DFT (PBEsol) predicts that the (0 0 1) surface of HfPo (space group Fm3̄m, no. 225) (8.9 Å thick film) (remark: doubtful) has an electronic density of states near the Fermi level (within about 0.2 eV) of 1.506 states/eV per atom. r2SCAN meta-GGA predicts that the (112̄0) surface of ordered Zr₂CTe₀.₅Se₀.₅ (space group P6̄m2, no. 187) (8.7 Å thick film) has an electronic density of states near the Fermi level (within about 0.2 eV) of 0.550 states/eV per atom.